{"compound": "reduced-density amorphous InGaZnO₄ (ρ = 5.24 g cm⁻³)", "system": "O atom (bonded to 1 In, 2 Ga and 1 Zn; 3.69 Å from the defect) at an O vacancy (charge 0; the missing O was bonded to 1 Ga and 2 Zn; nearest metals Zn at 1.4 Å, Zn at 1.6 Å, Ga at 1.6 Å, Zn at 3.5 Å and Ga at 3.6 Å)", "method": "DFT-r2SCAN", "remark": "such values missed their lab check; a learned potential made the glass", "¹⁷O C_Q [MHz]": 3.85, "ηQ": 0.59}